Computed values

LDA predicts that TaNb3Ni2Si4 in Cm has a density of states within about 0.4 eV of the Fermi level of 0.340 states/eV per atom.
r²SCAN gives the (110) face of tetragonal Ca2PtAu in #123 (thickness t = 12.4 Å) a work function of 2.90 eV.
HSE06 gives NaRuBi2O6 in P21/c (remark: not the ground state) a magnetic moment of 0.30 μB/atom.
r²SCAN predicts that a neutral Cu-on-Al antisite defect in tetragonal PdCuAl2 in #123 (32-atom cell, chemical potentials of the pure elements) (remark: doubtful) has a formation energy of 0.44 eV.
AM05 predicts that a substitutional W impurity at the Pt site in L12 PtCu3 (1 out of 8) (remark: doubtful: it includes the strain energy of another functional's geometry) has a substitution energy of 2.53 eV.
HSE06 gives the (100) face of orthorhombic Ag3PSe4 in #31 (thickness t = 15.7 Å) a surface energy of 0.18 J/m2.
r2SCAN+rVV10 predicts that orthorhombic Mo3VS4Te4 in #44 has a density of states within about 0.4 eV of the Fermi level of 0.384 states/eV per atom.
GAM predicts that the (110) face of tetragonal CoPt2 in #139 (thickness t = 7.6 Å) has a work function of 4.96 eV.
PBEsol gives a sheet of U4O8BrCl3 a magnetic moment of 0.25 μB/atom.
HSE06 gives a substitutional Cr impurity at the Y site (15-fold site) in Mn5Si3-type Y5Si3 (1 out of 20) (remark: doubtful: it includes the strain energy of another functional's geometry) a substitution energy of 1.94 eV.
optPBE-vdW predicts that the (10-10) face of trigonal Ti2NbRu6Al3 in #164 (thickness t = 7.4 Å) has a work function of 4.32 eV.
r²SCAN gives a neutral In-on-Ga antisite defect (next to 4 Sb) in tetragonal InGa3P2Sb2 in #115 (32-atom cell, chemical potentials of the pure elements) a formation energy of 0.33 eV.
r²SCAN predicts that a neutral Hf interstitial in HfZr2Pd in P4/mmm (32-atom cell, from the pure elements) has a formation energy of 3.95 eV.
PBEsol gives the (100) surface of Cd2Hg3Te5 in Imm2 (4.6 Å film) an electron affinity of 3.59 eV.
PET-OMat-S (machine-learned potential) predicts that the (10-10) face of rhombohedral CdSn3Se4 in #166 (thickness t = 6.0 Å) has a surface energy of 0.24 J/m2.
PBEsol predicts that the (110) face of tetragonal Fe2NiAs in #82 (thickness t = 12.9 Å) has a surface energy of 1.19 J/m2.
r²SCAN predicts that the (10-10) face of trigonal Mg2Ir3Sb in #164 (thickness t = 3.8 Å) has a surface energy of 1.79 J/m2.
r²SCAN gives the (010) face of monoclinic Ni3AgSn3 in #8 (thickness t = 8.2 Å) a work function of 4.46 eV.
rev-vdW-DF2 gives a substitutional Pb impurity at the Bi site in rhombohedral LaBiAl2O6 in #146 (1 out of 4) (remark: doubtful: it includes the strain energy of another functional's geometry) a substitution energy of 1.11 eV.
PET-OMat-S (machine-learned potential) gives tetragonal CaSiN2 in #122 a formation energy of -1.28 eV/atom.
r²SCAN predicts that monoclinic FeCo6Ga3 in #11 has a magnetic moment of 1.12 μB/atom.
BEEF-vdW predicts that a neutral O vacancy (next to 4 Mg and 2 V) in Mg3VO4 in P2/c (32-atom cell) has a computed widest gap near the Fermi level of 1.247 eV and a computed gap between filled and empty levels of 1.247 eV.
HISS gives a neutral Zr-on-V antisite in a sheet of Zr2VSe6 (36-atom cell) (remark: doubtful: the cells may be in different spin or electronic states, so their differences needn't come from the stated change) a net spin moment of the cell of 4.095 μB and a largest spin moment on one atom of 1.827 μB.
LDA predicts that a substitutional Bi impurity at the Hf site in tetragonal HfSe in #109 (1 out of 18) (remark: doubtful: it includes the strain energy of another functional's geometry) has a substitution energy of 4.21 eV.
TM predicts that a substitutional Cd impurity at the In site (next to 1 In and 3 Se) in monoclinic In2GaSe3 in #12 (1 out of 12) (remark: doubtful: it includes the strain energy of another functional's geometry) has a substitution energy of 0.99 eV.
r2SCAN+D4 predicts that Si substituting for In (site 5 of 5) in In5Ga3Se8 in P3m1 (1 in 15) (remark: doubtful) has a net spin moment of the cell of 0.250 μB and a largest spin moment on one atom of 0.040 μB.
PBEsol predicts that rhombohedral Cs4KCuBi2 in #166 has a volume of 43.9 Å³/atom.
PBEsol+DMFT gives the (100) surface of Mn2CrCGe in I4/mcm (7.8 Å film) a largest lasting moment of a d shell in the paramagnet of 2.933 μB and a largest instantaneous moment of a d shell of 3.220 μB.
HSE06 gives SrZn2F6 in C2/m a computed smallest direct gap of 7.244 eV.
SOGGA gives a substitutional Zr impurity at the Nb site (site 2 of 5) in trigonal TiNb5Al2C4 in #156 (1 out of 20) (remark: doubtful: it includes the strain energy of another functional's geometry) a substitution energy of -0.13 eV.
rVV10 gives monoclinic TaMo3S6Te2 in #8 a volume of 20.9 Å³/atom.
r2SCAN+SOC predicts that WSTe in F-43m (remark: doubtful: it includes the strain energy of another functional's geometry) has a formation energy of -0.44 eV/atom.